First-principles data

TaAl₃ intermetallic (space group I4/mmm, #139), D0_22 structure, biaxial tension in (001) with ε₁₁ = ε₂₂, σ₃₃ = 0 along the plane normal by GGA-PBEsol (remark: not checked against measurements) -> ideal biaxial strength (first peak of the true stress) 21.6 GPa, engineering biaxial strain at the peak stress 13.2 %
amorphous In-Ga-Zn oxide (In:Ga:Zn = 1:3:2), In atom (bonded to 5 O; to 4 O without the defect; 2.57 Å from the defect) at interstitial H (charge +1; as a hydroxyl; nearest metals Zn at 2.2 Å, Zn at 2.4 Å, In at 2.6 Å, Zn at 2.6 Å and Ga at 2.9 Å) by r2SCAN meta-GGA (remark: not checked against measurements; a learned potential made the glass; without the cell's charged background, about 0.2 eV higher per unit of positive charge; with the core hole its sign may differ) -> initial-state In 1s binding-energy shift (relative to its element's mean in the defect-free film) 0.20 eV, initial-state In 1s binding-energy shift (relative to the same atom without the defect) 0.06 eV
single Co adatom on bare rutile TiO2(110) by GGA-PBEsol (remark: the same calculation in r2SCAN+rVV10 missed its lab check on barriers; the adatom is metastable, as it's lower once it enters or rearranges the surface; depends on the slab's thickness) -> hopping diffusion barrier in the easiest direction 0.611 eV, hopping diffusion barrier in the second easiest direction 1.063 eV
amorphous oxide with a metal composition of In:Ga:Zn = 2:1:2, Zn atom (bonded to 4 O; 3.17 Å from the defect) at interstitial H (charge -1; as a hydroxyl; nearest metals Zn at 2.6 Å, Zn at 2.7 Å, In at 2.7 Å, Ga at 3.0 Å and Zn at 3.2 Å) by LAK on r²SCAN geometries (remark: such values missed their lab check; a learned potential made the glass; it may ionize in a larger cell; metals trap two of the electrons, and in HSE06 such forms are almost never as stable as charge +1; includes a lasting rearrangement of the glass) -> quadrupole coupling C_Q of ⁶⁷Zn 21.0 MHz
gallium arsenide GaAs, interstitial W atom, charge +2, spin 1, about C3v symmetry, nucleus: Ga with 4 As at 2.40 to 2.55 Å and 1 W at 2.56 Å, 2.56 Å from the atom with the most spin by HSE06 hybrid DFT (remark: the isotropic part lacks core polarization) -> isotropic ⁶⁹Ga hyperfine coupling a -54.6 MHz, axial ⁶⁹Ga hyperfine coupling b (A∥ = a + 2b) -0.32 MHz
rutile SnO₂, Cu incorporated on the Sn sublattice, total magnetic moment 3 μB for q = 0 and 2 μB for q = -1 by HSE06 hybrid DFT (remark: the spin is unsure; such barriers missed their lab check, and real ones can be far lower) -> classical capture barrier from the configuration-coordinate curves (electron capture at charge 0) 0.22 eV
aqueous conversion of [Sr(C3H2O4)(H2O)7] (square antiprismatic, singlet, ligand bound by 1 carboxyl O) to [Sr(C3H2O4)(H2O)6] (square antiprismatic, singlet, ligand bound by 2 carboxyl O), balanced by liquid water; ligand, in any protonation state: malonate by r²SCAN-D4/SMD//B3LYP-D4 with no outer waters (remark: not checked against measurements) -> standard Gibbs energy change at 25 °C 1.9 kJ/mol
commensurately grown Si₀.₅Ge₀.₅ on the (001) surface of silicon, Si atom (bonded to 2 Si at 2.38 Å and 1 Ge at 2.56 Å; 2.0 Å from the defect's centre; 0.7 Å into the Si from the interface) at a Si vacancy (charge -1; spin moment 1 μB; 0.7 Å into the Si0.5Ge0.5 from the interface) in a stack by PBEsol ΔSCF on HSE06 geometries (remark: atoms' shifts narrowly missed their lab check; one small model of the interface; the frozen core made Si's shifts 12% too large in test molecules) -> initial-state part of the Si 2p shift (relative to the same atom without the defect) 0.30 eV
amorphous oxide with a metal composition of In:Ga:Zn = 4:1:1, In atom (bonded to 6 O; 3.53 Å from the defect) at an O vacancy (charge 0; the missing O was bonded to 2 In and 1 Ga; nearest metals Ga at 1.6 Å, In at 1.8 Å, In at 2.5 Å, In at 3.3 Å and In at 3.5 Å) by HSE06 on r²SCAN geometries (remark: such values missed their lab check, which had only other elements; a learned potential made the glass) -> quadrupole coupling C_Q of ¹¹⁵In 66 MHz
Mo(110)-(2×1)-O with O in threefold hollows at half-monolayer coverage, band of the in-plane vibration of H bonded to three Mo (the lower in wavenumber of 2 such; one mode per cell) at the reacting site after the step H2O → OH* + H* (H2O dissociates at a bond to H), simulation cell of 1.1 nm² by r²SCAN+rVV10 (remark: not checked against measurements; the product may have lower forms) -> infrared intensity (per cell, field normal to the surface) 0.7 km/mol
OH-terminated α-Al₂O₃(0001) with 15.3 bridging OH nm⁻², band of the O-H stretch of OH bonded to two Al (one mode per cell) at the reacting site after the step O-SiMe3* + Al2Me6 → O-Al2Me5* + SiMe4 (earlier: SiMe3(NMe2) binds at O-H and loses NMe2 as HNMe2), simulation cell of 1.4 nm² by GGA-PBEsol (remark: such values missed their lab check in r2SCAN+rVV10; the product may have lower forms) -> harmonic wavenumber 3755 cm-1
SiH₃SiH₂_ad on the Si-terminated (112) facet of tetragonal WSi₂ in the presence of 14.5 preadsorbed silicon atoms per nm², A = 1.24 nm² by rev-vdW-DF2 (remark: an adsorbed state may be short-lived; the search may have missed a lower arrangement of the layer) -> shortest bond from adsorbate Si to surface Si 2.36 Å, Si-H bond length within the adsorbate 1.50 Å, Si-Si bond length within the adsorbate 2.35 Å
A-type La₂O₃, N–Al complex (N_O–Al_La), charge +4, at a 4-fold site of O, C1 symmetry, local vibrational mode: the 3rd highest of 6, mainly a stretch of O-Al by PBEsol at r²SCAN's lattice (remark: its lab check passed, but had no case like this) -> harmonic wavenumber 728 cm-1
an As vacancy near the interface of pseudomorphic Al0.25Ga0.75As on GaAs(001), 7.8 Å into the Al0.25Ga0.75As from interface 2, at a site bonded to 1 Al + 3 Ga, Fermi level at the VBM of GaAs, against grey As by r2SCAN meta-GGA (remark: one site in one model; not converged with the cell's size; not checked against measurements) -> formation energy (charge -2) 5.08 eV, formation energy (charge -3) 5.91 eV
amorphous In-Zn oxide (In:Zn = 1:1), O atom (bonded to 1 In and 3 Zn; 2.56 Å from the defect) at an O vacancy with one H 2.3 Å away (charge -1; as H on metal; the missing O was bonded to 1 In and 3 Zn; the metals nearest to the vacant site are In at 1.5 Å, Zn at 1.7 Å, Zn at 1.9 Å, Zn at 2.4 Å and Zn at 3.4 Å) by r2SCAN meta-GGA (remark: not checked against measurements; a learned potential made the glass; it may ionize in a larger cell; metals trap two of the electrons, and in HSE06 such forms are almost never as stable as charge +1; without the cell's charged background, about 0.2 eV higher per unit of positive charge; with the core hole its sign may differ) -> initial-state O 1s binding-energy shift (relative to its element's mean in the defect-free film) -0.11 eV, initial-state O 1s binding-energy shift (relative to the same atom without the defect) -0.01 eV
elementary step RhCl(CO)₂* → RhCl(CO)* + CO* on RhAl(110) (Al/Rh termination) precovered with 4.0 C₂H₅ per nm², A = 1.01 nm² by harmonic transition-state theory on r²SCAN+rVV10//rev-vdW-DF2 (remark: the same calculation in rev-vdW-DF2 missed its lab check on clean surfaces' barriers; may be too fast, as any rise to the separated fragments isn't counted) -> log10 of the forward rate constant in s⁻¹ (200 °C) 10.0, log10 of the forward rate constant in s⁻¹ (300 °C) 10.5, log10 of the forward rate constant in s⁻¹ (400 °C) 10.8, log10 of the reaction probability per collision from the gas (300 °C, if the layer doesn't block it) 0.0